- [Sr(C2H5O7P2)(H2O)7]⁻(aq), dodecahedral, singlet, ligand bound by 1 phosphoryl O, protonated at alcohol O and phosphoryl O; ligand, in any protonation state: 1-hydroxyethane-1,1-diphosphonate: ωB97M-V/SMD//B3LYP-D4 with no outer waters IAO charge on Sr 1.78 e, q(1-hydroxyethane-1,1-diphosphonate), IAO -2.62 e, average net charge per water ligand from IAO population analysis -0.02 e, highest IAO charge on any H atom 0.424 e